First-principles data

Q: What does HSE give for AgAl4GaS8 [No. 111]?
A: The computed smallest direct band-gap energy Eg,dir is 3.28 eV, the computed band gap including spin-orbit coupling is 3.02 eV, the ρ_calc is 2.93 g/cc and the energy above the convex hull of competing phases is 22 meV per atom.